HSE06+D3(BJ)//r²SCAN+rVV10 predicts that Mn_6/Si(100)-p(2×2), clean, asymmetric dimers (most stable structure located, not reacted with the substrate) (remark: the same calculation in r2SCAN+rVV10 missed its lab check; an atom lies within the surface; includes a change of depth between the clusters; the flat form isn't level) has an energy to split into adsorbed clusters of 4 and 2 atoms of 0.58 eV.

transition-state theory on PBEsol predicts that a single Ti adatom at an A step (with a square microfacet) of Zr(0001) (remark: the same calculation in r2SCAN+rVV10 missed its lab check on barriers; functionals disagree on its spin) has a rate per path of descending the step by a hop (25 °C) of 960000 s⁻¹, a rate per path of descending the step by a hop (100 °C) of 1.5e+07 s⁻¹, a rate per path of descending the step by a hop (250 °C) of 3.5e+08 s⁻¹ and a rate per path of descending the step by a hop (400 °C) of 2e+09 s⁻¹.

PBEsol on r²SCAN geometries predicts that an added Sn atom in a-Ni55W45 (relaxed from the largest voids, site-averaged) (remark: not checked against measurements; a learned potential made the glass) has a solution energy (against bulk Sn) of 0.41 eV.

r2SCAN predicts that an O atom (bonded to 4 Zn at 1.97 to 2.00 Å) in amorphous InZnO_x (In/Zn = 1/5) (quenched sample no. 5, free of defects) (remark: such values missed their lab check; a learned potential made the glass; the sign means little, as η is near 1) has a quadrupole coupling C_Q of ¹⁷O of 2.14 MHz and a field-gradient asymmetry η of 0.95.

DD-PBE0 on HSE06 geometries predicts that Cu on La's site in hexagonal La2O3 (P-3m1) (charge +2, spin 1, about C1 symmetry, nucleus: O with 3 La at 2.28 to 2.36 Å, 3.23 Å from the atom with the most spin) (remark: a lower, rearranged state exists) has an isotropic ¹⁷O hyperfine coupling a of -3.53 MHz, an axial ¹⁷O hyperfine coupling b (A∥ = a + 2b) of -3.83 MHz, a quadrupole coupling eQVzz/h of ¹⁷O of -1.83 MHz and a net spin on the atom (in its Voronoi cell) of 0.053 electrons.

PBEsol predicts that magnesium-doped ZnS, rocksalt phase, doping level 41.7% of cation sites (σ = 0, single SQS configuration, Zn28Mg20S48) (remark: not checked against measurements) has a lattice constant a of 5.091 Å.

LDA gives an NbOI2-type monolayer of TaOBrI (Br and I on alternate bridges, with the metals paired across Br) (in a form with the metals paired across the other halogen, from a polar start, on its own relaxed lattice) (remark: not checked against measurements; it has no polar well) an energy relative to the polar form of 50.81 meV per 8-atom cell.

HISS + one-dimensional multiphonon theory with HSE06 coupling predicts that a defect pair of substitutional tin on the indium site and substitutional nitrogen on the oxygen site in IGZO (P2/m) (ordered cations, In site: 6 O, ⟨d⟩ = 2.19 Å, O site: 1 Ga + 3 In, ⟨d⟩ = 2.15 Å, M = 1 μB (q = +1) and 0 μB (q = 0)) (remark: the pair isn't bound at some charges; other routes probably dominate; such values missed their lab check badly, and real capture can be far faster) has a direct multiphonon capture cross-section at 300 K (electron capture at charge +1) of 1.2e-20 cm².

r²SCAN+rVV10 gives the reaction In-O + H2 → In-H + H-O of one molecule with one In-O bond in non-crystalline In2O3 (at one 2.24 Å bond picked as typical, with the attacked In bonded to 6 O, and the leaving O to 4 In at angles of 97°, 99° and 111° to the bond, with the molecule beside it, before it reacts) (remark: a learned potential made the glass) a distance from the attacked In to the leaving O of 2.27 Å, a distance from the attacked In to the molecule's attacking H of 2.26 Å, a distance from the molecule's attacking H to the transferred H of 0.75 Å and a distance from the leaving O to the transferred H of 2.53 Å.

RPBE on rescaled r²SCAN geometries gives an excess nitrogen atom in a-Ta4N (one supercell, lowest-energy site, neighbors Ta 2.08, Ta 2.10, Ta 2.22, Ta 2.31, Ta 2.39, Ta 2.39 Å, no zero-point energy) (remark: not checked against measurements; a learned potential made the glass) a solution energy at the most stable site (per atom, from N2 gas) of -2.10 eV.

binary-encounter-Bethe (BEB) theory on G0W0 levels//ωB97X-D3(BJ) gives gaseous SF4 (name: sulfur tetrafluoride) (remark: this method missed its lab check) a peak total electron-impact ionization cross section of 7.39 Å².

harmonic transition-state theory on RPBE//rev-vdW-DF2 gives the reaction Ir(MeCp)(chd)* → Ir(cyclo[CH2CHCHCHCHCH])(MeCp)* + H* on Ir(211) precovered with 7.7 O per nm² (1.82 nm² cell, chd: 1,3-cyclohexadiene) (remark: the barrier may be far too high, as the path may not begin at the reactant's lowest pose; may be too fast, as any rise to the separated fragments isn't counted) a log10 of the reaction probability per collision from the gas (300 °C, if the layer doesn't block it) of -37.0.

TASK on r²SCAN geometries predicts that 4H-SiC (P63mc) with Mn on 6.25% of the Si sites (3.0×10²¹ cm⁻³) (periodic array of neutral dopants, site beside 4 C (quasi-cubic), at the undoped r2SCAN lattice, site symmetry 3m, no spin-orbit coupling) (remark: not checked against measurements; another form is close in energy, and other methods may prefer it) has a mean energy of the second-lowest minority-spin Mn d level in the conduction band (above the valence band edge) of 5.25 eV, a bottom of the second-lowest minority-spin Mn d level in the conduction band (above the valence band edge) of 4.39 eV, a top of the second-lowest minority-spin Mn d level in the conduction band (above the valence band edge) of 6.15 eV, a filling of the second-lowest minority-spin Mn d level in the conduction band of 0.0 % and a share on Mn of the second-lowest minority-spin Mn d level in the conduction band of 39 %.

rev-vdW-DF2 predicts that the reaction Si3H8* → SiH3SiH2SiH2* + H* on Si-terminated tetragonal WSi2(112) precovered with 14.5 F per nm² (1.24 nm² cell) (remark: this method missed its lab check on clean surfaces' barriers; the layer has a lower arrangement that the search missed; the surface itself rearranges; counts from the reactant's rearranged layer; the top may be too high, as its layer is in a higher form than the reactant's; may include a further rebuilding of the surface) has an energy of the transition state relative to the gas-phase reactant of 1.27 eV.

HSE06 on r²SCAN geometries gives a Zn atom (bonded to 4 O at 1.92 to 2.01 Å) in amorphous GaZnO_x (Ga/Zn = 1/1) (quenched sample no. 7, free of defects) (remark: such values missed their lab check; a learned potential made the glass) a quadrupole coupling C_Q of ⁶⁷Zn of 16.4 MHz.

r²SCAN+rVV10 with HSE06 band edges + a hydrogenic model with r²SCAN's band mass predicts that a lithium interstitial defect in rhombohedral bismuth selenide (under the most favourable growth conditions for the dopant, Δμ_Li = -1.84 eV relative to the elemental phase) (remark: a lower state may be missing; not checked against measurements) has a formation energy with Fermi level at valence band top (charge 0) of 0.36 eV.